Simulation summary

MACE-MPA-0 (machine-learned potential) predicts that ordered MgS0.75Te0.25 (#156) has a bulk elastic modulus of 47 GPa.
PBEsol predicts that ordered Hf0.25Zr0.5Ti0.25O2 (#82) (+1% [001] uniaxial strain) has a conduction-band effective mass of 2.80 m_0.
GFN1-xTB (tight binding) gives GeSi2 (#44) (remark: without LO-TO splitting) a highest Γ-point phonon frequency of 433 cm-1.
PBE predicts that Cs2PbSnI6 (#26) has a conduction-band effective mass of 0.50 m_0.